compound  symmetry  case  method  remark  result
formation of Al(N(CH3)2)Br* and N(CH3)2* from Al(N(CH3)2)2Br* on the Al-terminated (110) facet of γ-phase TiAl  -  -  optB88-vdW//rev-vdW-DF2  the same calculation in rev-vdW-DF2 missed its lab check  activation energy (Ea) relative to the adsorbed reactant state 0.81 eV; apparent activation barrier, referenced to the gas-phase reactant -2.09 eV
bare (100) face of TiN  -  reaction MoO2Br2 → MoO2Br2* (between the inhibitors) at a full inhibitor layer of aniline (bound by aniline → C6H6N* + ½ H2; 4.5 per nm²), cell footprint 1.78 nm²  rev-vdW-DF2//r2SCAN+rVV10  not checked against measurements; its electronic state is in doubt; the top may be a constrained point on the way into the layer  transition-state energy relative to the adsorbed state 0.99 eV
dissociative electron ionisation of isolated CoCl(NH2) (products: CoCl, NH2⁺, 2 e⁻)  -  -  CCSD(T)//ωB97X-D3(BJ)  not checked against measurements; spin-contaminated  reaction threshold energy from thermochemistry at 0 K 14.74 eV
monoclinic IGZO  #10  complex formed by a native O interstitial and a Hf substitutional on In, ordered cation distribution, stable (not metastable) configuration for each charge state  HSE  its two charges lie on unlike sites or axes; not checked against measurements  ε(+1/-1) − E_VBM at ΔV/V = -1.5% (hydrostatic) 2.446 eV; ε(+1/-1) − E_VBM at ΔV/V = +1.5% (hydrostatic) 2.565 eV; thermodynamic transition level ε(+1/-1) relative to the valence band maximum under -2% biaxial strain in the (001) plane 2.658 eV; thermodynamic transition level ε(+1/-1) relative to the valence band maximum under +2% biaxial strain in the (001) plane 2.328 eV; Fermi level above EV at which the stable charge state changes between +1 and -1, at -1% strain under uniaxial stress along [100] 2.494 eV; Fermi level above EV at which the stable charge state changes between +1 and -1, at +1% strain under uniaxial stress along [100] 2.521 eV
α-quartz SiO2  P3221  Pt on Si's site, charge 0, spin 1, about C2 symmetry, nucleus: Si with 4 O at 1.61 to 1.63 Å, 3.17 Å from the atom with the most spin, mean of 2 alike  PBEsol on HSE06 geometries  -  site spin magnetisation (Voronoi-cell integration) 0.003 electrons
2H-molybdenum disulfide  -  sulfur divacancy, 2H polytype, at the measured lattice, charge 0, atom: S with 3 Mo at 2.38 to 2.44 Å, 3.1 Å from the defect  PBEsol ΔSCF on r2SCAN geometries  such values missed their lab check, which had only other elements  S 2p core-level shift (CLS) referenced to the ideal bulk crystal 0.06 eV
zinc-blende silicon carbide  -  B substitutional on C, -1 charge state, excluding phonon scattering by free carriers  r2SCAN + T-matrix and Boltzmann transport  this method missed its lab check on dopants that give free carriers; the defect's scattering is probably a little low; the change in the bonds probably reaches beyond the atoms calculated  defect density threshold for 10% suppression of κph at room temperature 1.1e+20 cm^-3
alpha-Al2O3  R-3c  Si on Al's site next to interstitial H, charge 0, atom: O with 3 Al at 1.74 to 1.82 Å and 1 O at 2.27 Å, 1.8 Å from the defect  r²SCAN  -  ground-state Bader charge of O -1.64 e; shift in the QTAIM atomic charge of O from its value in the defect-free crystal 0.03 e
amorphous indium gallium zinc oxide with an atomic ratio of In:Ga:Zn = 1:3:6  -  Ga atom (bonded to 5 O; 3.13 Å from the defect) at interstitial H (charge +1; as a hydroxyl; nearest metals Zn at 2.5 Å, Zn at 2.5 Å, Zn at 2.5 Å, In at 2.6 Å and Zn at 3.1 Å)  HSE06 on r2SCAN geometries  such values missed their lab check; a learned potential made the glass  ⁷¹Ga NMR quadrupolar coupling parameter C_Q -20.7 MHz
Si0.5Ge0.5(100)(2×1) with two H per dimer (one on each atom)  -  etch step (*Ge)2(*SiH)GeH + NF2(g) → (*Ge)2(*SiH)Ge• + NHF2(g) (NF2• taking H), computational cell spanning 1.22 nm² in the surface plane  HSE06-D3(BJ)//r2SCAN+rVV10  its k-points omit Γ, so the gap may be too wide; one random arrangement of the alloy  slab LUMO energy vs. vacuum after reaction, with any gas-phase product removed -3.91 eV
Si(100)-(2×1), with one H on each dimer atom, carrying the product of Mo(CO)6 → Mo(CO)5* + CO  -  reaction Mo(CO)5* + H2 → Mo(CO)4(H2)* + CO, at a gas pressure of 10 Pa, in a 1.18 nm² simulation cell  transition-state theory on ωB97M-V//r2SCAN+rVV10  not checked against measurements; a lower path may exist; the ligand could probably leave far faster unaided  Arrhenius activation energy of the reaction from the adsorbed state at 250 °C 1.40 eV; log10 of the forward rate constant from the adsorbed state (s⁻¹) at 250 °C -1.3; base-10 logarithm of the reverse rate coefficient in s⁻¹ at 250 °C 7.2; log10 of the reaction probability at 250 °C -13.3
Ge in fcc Au: grain-boundary diffusion, Σ9 (221)[1-10] symmetric tilt  -  -  r²SCAN  this method missed its lab check  energy change on segregation from the lowest-energy site in bulk Au (negative if energetically favourable) -0.35 eV
CH3C(CH2)CH3* → CH3C(CH)CH3* + H* on the Al-terminated Al3Ti(110) surface  -  -  optB88-vdW//rev-vdW-DF2  not checked against measurements  reaction energy at infinite separation of the adsorbed species 0.17 eV
beta-Ga2O3  C2/m  N on O's site, threefold (two tetrahedral Ga neighbors) O site, neutral, 1 unpaired electron  r²SCAN  -  N–Ga interatomic distance (2 closest Ga neighbours) 1.88 Å; force constant k of the N–Ga stretch (2 nearest Ga atoms) 13.6 eV/Å²; d(N–Ga) for the 3rd nearest Ga atom 1.95 Å; N–Ga stretching force constant for the 3rd nearest Ga atom 9.0 eV/Å²
O interstitial in 4:1:1 (In:Ga:Zn) amorphous In-Ga-Zn oxide  -  site relaxing to a peroxide at q = 0, d(O–In) = 2.15, 2.37 Å on the first O and 2.15, 2.28, 2.38 Å on the second  HSE  a learned potential made the glass; not checked against measurements, and a related check on crystals missed; a single hole may be bound too weakly; one site in one model  correlation energy U including structural relaxation -0.98 eV
reaction Mo((CH3)3CN)* → Mo* + (CH3)3CN* on Si-terminated hexagonal MoSi2(10-11)  -  -  harmonic transition-state theory on RPBE//rev-vdW-DF2  the saddle has no imaginary mode on a rigid slab; the barrier may be too low, as DFT didn't follow the whole path  lg(k_fwd/s⁻¹) at 200 °C 0.8; lg(k_fwd/s⁻¹) at 300 °C 2.8; lg(k_fwd/s⁻¹) at 400 °C 4.3; log10 of the reverse rate constant in s⁻¹ at 300 °C, per site at unit coverages 8.6